DFT results

We ran PBEsol on C1 Hf1 N3 Nb3 in Pm-3m and found that its density of states within about 0.2 eV of the Fermi energy is 0.457 states/eV per atom, its shear modulus (VRH average) is 169.7 GPa, its VRH Young's modulus is 432.1 GPa, its stiffness matrix element C11 is 666.1 GPa, its stiffness matrix element C12 is 143.9 GPa and its stiffness matrix element C44 is 126.3 GPa. We ran LDA on RhRu2Al3 in P4/mmm and found that its density of states within about 0.2 eV of the Fermi energy is 0.594 states/eV per atom. We ran HSE03 on Cu2 Ta1 W1 in Pm and found that its density of states within about 0.2 eV of the Fermi energy is 0.457 states/eV per atom and its Fermi-surface average of vF is 4.429 10⁵ m/s. When Au4 Ti1 in I4/m is calculated with AM05 (remark: doubtful: the average over energy may be far from the value at the Fermi level itself, and can even change the other way), the density of states within about 0.2 eV of the Fermi energy is 0.717 states/eV per atom. When black P in Cmce (ε_[100] = -1.5%, uniaxial) is calculated with LDA (VWN), the density of states within about 0.2 eV of the Fermi energy is 0.043 states/eV per atom. When N2 Ta3 in R-3c is calculated with vdW-DF3-opt2, the density of states within about 0.2 eV of the Fermi energy is 0.463 states/eV per atom. We ran LDA on S2 Se2 Sn5 Te1 in R3m (using the Ge5S2Se2Te cell parameters) and found that its density of states within about 0.2 eV of the Fermi energy is 0.110 states/eV per atom. When Ni3In in P63/mmc (+1.5% biaxial strain in the (11-20) plane) is calculated with N12, the density of states within about 0.2 eV of the Fermi energy is 1.290 states/eV per atom, the spin polarisation near the Fermi level is -23.68 %, the maximum local spin moment is 0.113 Bohr magnetons, the strain energy is 3.831 meV/atom and the mean in-plane normal stress in the tension-positive convention is 3.503 GPa.